Computed values

transition-state theory on optB88-vdW//r2SCAN+rVV10 gives the reaction SiC3H9* + Cl* → SiC2H6Cl* + CH3* at a full inhibitor layer of chlorotrimethylsilane (bound by SiMe3Cl → SiC3H9* + Cl*; 2.2 per nm²) on bare TiN(100) (1.78 nm² cell) (remark: r2SCAN+rVV10 missed its lab check on layers' densities and losses; faster ways of decomposing weren't searched; the product can fall back, so it assumes a further step that takes 1 s; the products may lie far above their lowest places; with estimated vibrations) a log10 of net reaction events per site per second at 150 °C, disregarding competing reactions of -5.2, a log10 of net reaction events per site per second at 250 °C, disregarding competing reactions of -4.2, a log10 of net reaction events per site per second at 350 °C, disregarding competing reactions of -3.5 and a log10 of net reaction events per site per second at 450 °C, disregarding competing reactions of -3.0. HSE06-D3(BJ)//r2SCAN+rVV10 gives H2 adsorbed on amorphous TiO2 at an OH density of 4.1 nm⁻², with the O-Ru(C5H5)(CO)2* product of RuCpEt(CO)2 + O-H* → O-Ru(C5H5)(CO)2* + C2H6 (lateral cell area: 1.46 nm²) (remark: not checked against measurements; one patch of a glass that a learned potential made) an energy of molecular adsorption, with negative values meaning bound of -0.12 eV. r2SCAN+rVV10 predicts that the reaction HfCp(NMe2)3 → Hf(NMe2)3* + C5H5* (HfCp(NMe2)3 = (cyclopentadienyl)tris(dimethylamido)hafnium) on Ru(0001) with a (2×2) overlayer of 0.25 ML O in hcp hollow sites (lateral cell area: 1.01 nm²) (remark: this method missed its lab check on barriers; crowded by its periodic images; from a constrained structure, not a true saddle; the adsorbed molecule has a nearly broken bond) has an Ea from the adsorbed state of 0.80 eV. transition-state theory on optB88-vdW//r2SCAN+rVV10 gives the reaction O-H* + Ru(EtCp)2 → O-Ru(EtCp)* + EtCpH (Ru(EtCp)2 = bis(ethylcyclopentadienyl)ruthenium) at a full inhibitor layer of butanoic acid (bound by nPrCOOH + OH* → C4H7O2* + H2O; 3.4 per nm²), less one molecule per cell, on amorphous SiO2 with 4.1 OH per nm² (1.45 nm² cell, gas at 10 Pa) (remark: not checked against measurements; one patch of a glass that a learned potential made; the separated products may be too high; the slab has a lower form; with estimated vibrations) a log10 of the first-order rate constant for desorption of the gaseous product in s⁻¹ at 250 °C of 8.5. optB88-vdW//r2SCAN+rVV10 predicts that the reaction O-H* + MoO2Br2 → O-MoO2Br* + HBr on wurtzite CoO(0001) with 5.7 bridging OH per nm² (a model of cobalt's native oxide) (1.40 nm² cell) (remark: not checked against measurements; other bonds change too; this method nearly closes the oxide's gap) has an overall energy change of reaction from isolated reactants to isolated products of -1.24 eV. optB88-vdW//r2SCAN+rVV10 gives tetrakis(dimethylamido)hafnium adsorbed on a full inhibitor layer of butylphosphonic acid (bound by BuPO3H2 + OH* → PC4H10O3* + H2O; 1.4 per nm²), less one molecule per cell, on model native oxide of W: a-WO3, 4.1 OH nm⁻² (lateral cell area: 1.46 nm²) (remark: not checked against measurements; one patch of a glass that a learned potential made) an energy of molecular adsorption, with negative values meaning bound of -1.76 eV. rev-vdW-DF2//r2SCAN+rVV10 predicts that MoF6 adsorbed on a full inhibitor layer of aniline (bound by aniline → C6H6N* + ½ H2; 2.7 per nm²), less one molecule per cell, on bare W(110) slab (lateral cell area: 1.48 nm²) (remark: not checked against measurements) has an energy of molecular adsorption, with negative values meaning bound of -4.02 eV. transition-state theory on rev-vdW-DF2//r2SCAN+rVV10 predicts that Si(NCO)4 adsorbed on a full inhibitor layer of aniline (bound by aniline → C6H6N* + ½ H2; 5.4 per nm²) on bare Cu(111) (1.48 nm² cell, gas at 10 Pa) (remark: not checked against measurements; with estimated vibrations) has a log10 θeq of the intact molecule at 250 °C, neglecting reactions of -11.0. ωB97M-V//r2SCAN+rVV10 predicts that the reaction Si-H* + Ru(acac)2(CO)2 → Si-Ru(acac)(CO)2* + Hacac (Ru(acac)2(CO)2 = bis(acetylacetonato)dicarbonylruthenium) on H/Si(100)-(2×1) at one H per dimer atom (lateral cell area: 2.36 nm²) (remark: r2SCAN+rVV10 missed its lab check on barriers; the saddle may be that of another motion) has an Ea from the adsorbed state of 1.56 eV and an apparent activation energy relative to the separated reactants of 0.87 eV. HSE06-D3(BJ)//r2SCAN+rVV10 predicts that the reaction Ru(acac)(CO)2* + H2 → RuH(CO)2* + Hacac on amorphous MoO3 with 4.1 OH per nm² (a model of molybdenum's native oxide), carrying the product of O-H* + Ru(acac)2(CO)2 → O-Ru(acac)(CO)2* + Hacac (lateral cell area: 1.46 nm²) (remark: not checked against measurements; a lower path may exist; one patch of a glass that a learned potential made; the precursor's own reaction is doubtful) has an Ea from the adsorbed state of 1.87 eV and an apparent activation energy relative to the separated reactants of 1.82 eV. optB88-vdW//r2SCAN+rVV10 gives tetrakis(dimethylamido)hafnium adsorbed on a full inhibitor layer of octylphosphonic acid (bound by OctPO3H2 + OH* → PC8H17O3* + H* + H2O; 5.0 per nm²) on amorphous HfO2 with 6.7 OH per nm² (1.19 nm² cell) (remark: not checked against measurements; one patch of a glass that a learned potential made; the reference layer relaxed to a lower form) an energy of molecular adsorption, with negative values meaning bound of -0.83 eV. transition-state theory on ωB97M-V//r2SCAN+rVV10 predicts that the reaction [C4H10O3P]H* + Ru(EtCp)2 → [C4H10O3P]Ru(EtCp)* + EtCpH (Ru(EtCp)2 = bis(ethylcyclopentadienyl)ruthenium) at a full inhibitor layer of butylphosphonic acid (bound by BuPO3H2 + OH* → PC4H10O3* + H2O; 4.5 per nm²), less one molecule per cell, on hydroxylated m-ZrO2(-111) with 4.5 bridging OH/nm² (lateral cell area 1.33 nm², under 10 Pa of gas) (remark: not checked against measurements; the reference layer relaxed to a lower form; with estimated vibrations) has a log10 of the first-order rate constant for desorption of the gaseous product in s⁻¹ at 250 °C of 9.9. transition-state theory on rev-vdW-DF2//r2SCAN+rVV10 gives HfCl4 adsorbed on a full inhibitor layer of 3-hexyne (bound by hexyne → C6H9* + ½ H2; 3.2 per nm²) on clean distorted cubic-phase TaN(100) (lateral cell area 1.54 nm², under 10 Pa of gas) (remark: not checked against measurements; its electronic state is in doubt; the ideal slab's distortion is peculiar to this cell; with estimated vibrations) a log10 θeq of the intact molecule at 250 °C, neglecting reactions of -9.4. r2SCAN+rVV10 predicts that tetrakis(dimethylamido)hafnium adsorbed on a full inhibitor layer of acetic acid (bound by AcOH + OH* → C2H3O2* + H2O; 5.6 per nm²), less one molecule per cell, on Cu2O(100) with 5.6 bridging OH per nm² (a model of copper's native oxide) (1.43 nm² cell) has a shortest distance from the molecule's N to the surface's H of 1.53 Å, a smallest separation between an Hf atom of the molecule and an O atom of an inhibitor of 2.27 Å, a height of the precursor Hf atom above the topmost heavy atom of the undisturbed layer of 0.8 Å and a Bader charge of the adsorbate of 0.10 e. transition-state theory on optB88-vdW//r2SCAN+rVV10 predicts that the reaction [C4H9S]* + Ru(EtCp)2 → EtCp* + [C4H9S]Ru(EtCp) (Ru(EtCp)2 = bis(ethylcyclopentadienyl)ruthenium) at a full inhibitor layer of butanethiol (bound by BuSH → C4H9S* + ½ H2; 5.0 per nm²), less one molecule per cell, on (2×1) oxygen-covered Mo(110) surface (½ ML in threefold sites) (lateral cell area 1.82 nm², under 10 Pa of gas) (remark: not checked against measurements; a higher saddle may lie on the way; from a constrained structure, not a true saddle; the reference layer relaxed to a lower form; with estimated vibrations) has a log10 of net reaction events per site per second at 150 °C, disregarding competing reactions of -34.0, a log10 of net reaction events per site per second at 250 °C, disregarding competing reactions of -26.8 and a log10 of net reaction events per site per second at 350 °C, disregarding competing reactions of -22.2. transition-state theory on r2SCAN+rVV10 predicts that the reaction [C4H9S]* + MoO2Cl2 → Cl* + [C4H9S]MoO2Cl at a full inhibitor layer of butanethiol (bound by BuSH → C4H9S* + ½ H2; 7.0 per nm²) on bare Rh(111) slab (lateral cell area 0.99 nm², under 10 Pa of gas) (remark: not checked against measurements; a lower path may exist; an inhibitor lifts off the surface, over an unknown barrier; from a constrained structure, not a true saddle; includes a rearrangement of the surface; r2SCAN+rVV10's magnetism here may be an artefact; with estimated vibrations) has a log10 of the prefactor of the reaction from the adsorbed state in s⁻¹ at 400 °C of 12.6 and a log10 of the first-order rate constant for reaction of the adsorbed species, in s⁻¹, at 400 °C of -24.5. transition-state theory on optB88-vdW//r2SCAN+rVV10 gives tricarbonyl(trimethylenemethane)ruthenium adsorbed on a full inhibitor layer of aniline (bound by aniline + OH* → C6H6N* + H2O; 4.3 per nm²) on amorphous InGaZnO4 with 6.9 OH/nm² (lateral cell area 1.16 nm², under 10 Pa of gas) (remark: not checked against measurements; one patch of a glass that a learned potential made; the slab has a lower form; with estimated vibrations) a log10 θeq of the intact molecule at 250 °C, neglecting reactions of -7.4. rev-vdW-DF2//r2SCAN+rVV10 predicts that the reaction O-H* + MoF6 → O-MoF5* + HF at a full inhibitor layer of acetic acid (bound by AcOH + OH* → C2H3O2* + H2O; 5.4 per nm²) on amorphous Al2O3 with 7.2 OH/nm² (lateral cell area: 1.11 nm²) (remark: not checked against measurements; from a constrained structure, not a true saddle; its electronic state is in doubt; one patch of a glass that a learned potential made; the constraint may raise the top; the inhibitors move aside, over an unknown barrier; the reference layer relaxed to a lower form; the slab has a lower form; the true top may be higher) has a transition-state destabilization by the inhibitor (positive if raised), inhibited minus uninhibited surface at their respective best sites of 2.97 eV. r2SCAN+rVV10 predicts that the reaction O-H* + MoF6 → O-MoF5* + HF on hydroxylated rutile SnO2(110) carrying 4.7 terminal OH per nm² and 4.7 bridging OH per nm² (lateral cell area: 1.29 nm²) (remark: this method missed its lab check on barriers; a lower path may exist; a proton moves first, over the path's highest saddle; sensitive to the slab's thickness) has a transition-state energy of a proton's move on adsorption (relative to the separated reactants) of -0.52 eV.